{"compound": "Cl5CoRb2", "space_group": "P2/m", "method": "r2SCAN+U+rVV10", "formation energy per atom [eV per atom]": -1.52}
{"compound": "CrCs2F6I", "space_group": "I4/mmm", "method": "r2SCAN+U", "formation energy per atom [eV per atom]": -2.59}
{"compound": "RbGe2N3", "space_group": "Cmc21", "method": "r2SCAN", "formation energy per atom [eV per atom]": -0.18}
{"compound": "Ce2S2Se", "space_group": "Immm", "method": "r2SCAN+rVV10", "formation energy per atom [eV per atom]": -2.26}
{"compound": "NiTi", "space_group": "Pnma", "experiment": "NiTi (phase not stated): formation enthalpy = -15.9 kcal/mol (298 K)", "method": "r2SCAN", "formation energy per atom [eV per atom]": -0.40}
{"compound": "C3Ga3Ta4W2", "space_group": "C2/c", "method": "r2SCAN", "formation energy per atom [eV per atom]": -0.37}
{"compound": "IrLaSn", "space_group": "P-62m", "method": "r2SCAN", "formation energy per atom [eV per atom]": -0.88}
{"compound": "CrGdO6Pt", "space_group": "P-31c", "method": "r2SCAN", "formation energy per atom [eV per atom]": -1.96}